Crystal, System, Theory, Remark, Result
CH3CH(CH3)OH(a) → CH3C(CH3)OH(a) + H(a) on Ru(0001) precovered with 2.9 trimethylenemethane/nm², "1.02 nm² cell, tmm: trimethylenemethane", harmonic transition-state theory on rev-vdW-DF2, "this method missed its lab check on clean surfaces' barriers; may be too fast, as any rise to the separated fragments isn't counted", "log10 of the forward rate coefficient in s⁻¹ at 200 °C -2.8; log10 of the forward rate coefficient in s⁻¹ at 300 °C -0.5; log10 of the forward rate coefficient in s⁻¹ at 400 °C 1.1; log10 γ (reaction probability per gas-phase collision with the surface, no blocking by the layer, 300 °C) -13.5"
reaction RhCp(CO)2* → RhCp(CO)* + CO* on Rh(211) precovered with 1.7 (Cp) per nm², 1.78 nm² surface supercell, harmonic transition-state theory on r2SCAN+rVV10//rev-vdW-DF2, "the same calculation in rev-vdW-DF2 missed its lab check on clean surfaces' barriers; the layer rearranges into a higher form than its reference, and a lower one may exist; an adsorbate's ring lies on the surface, and has nearly left its metal; the search may have missed a lower arrangement of the layer; the slab's lower magnetic state isn't used; may be too fast, as any rise to the separated fragments isn't counted", log10 of the forward rate coefficient in s⁻¹ at 200 °C 10.2; log10 of the forward rate coefficient in s⁻¹ at 300 °C 10.7; log10 of the forward rate coefficient in s⁻¹ at 400 °C 11.1
the reaction MoOCl4* → MoCl4* + O* on Si-terminated tetragonal MoSi2(112) precovered with 6.5 Cl per nm², 1.24 nm² cell, harmonic transition-state theory on rev-vdW-DF2, "this method missed its lab check on clean surfaces' barriers; the surface itself rearranges; the layer rearranges into a higher form than its reference, and a lower one may exist; an adsorbed state may be short-lived; may include a further rebuilding of the surface; the barrier may be far too high, as the top wasn't joined to the reactant; no saddle, as the path falls straight to the products; may be too fast, as any rise to the separated fragments isn't counted", log10 of the forward rate coefficient in s⁻¹ at 200 °C 5.2; log10 of the forward rate coefficient in s⁻¹ at 300 °C 6.1; log10 of the forward rate coefficient in s⁻¹ at 400 °C 6.8
reaction Ir(C2H4)2(Cp)* + O* → Ir(cyclo[CCHCHCHCH])(C2H4)2* + OH* on Ir(211) precovered with 7.7 O per nm², 1.82 nm² surface supercell, harmonic transition-state theory on rev-vdW-DF2, "this method missed its lab check on clean surfaces' barriers; the barrier may be too high, as the path starts above the reactants' lowest state; may be too fast, as any rise to the separated fragments isn't counted", log10 of the forward reaction rate per site in s⁻¹ at unit coverages and 200 °C 1.9; log10 of the forward reaction rate per site in s⁻¹ at unit coverages and 300 °C 3.8; log10 of the forward reaction rate per site in s⁻¹ at unit coverages and 400 °C 5.2
the reaction H2* + F* → HF* + H* on Mo(321) precovered with 10.8 F per nm², 1.11 nm² cell, harmonic transition-state theory on optB88-vdW//rev-vdW-DF2, the same calculation in rev-vdW-DF2 missed its lab check on clean surfaces' barriers, log10 of the forward reaction rate per site in s⁻¹ at unit coverages and 200 °C -0.4; log10 of the forward reaction rate per site in s⁻¹ at unit coverages and 300 °C 1.4; log10 of the forward reaction rate per site in s⁻¹ at unit coverages and 400 °C 2.6; log10 of the backward rate constant in site⁻¹ s⁻¹ at 300 °C and unit coverages 6.8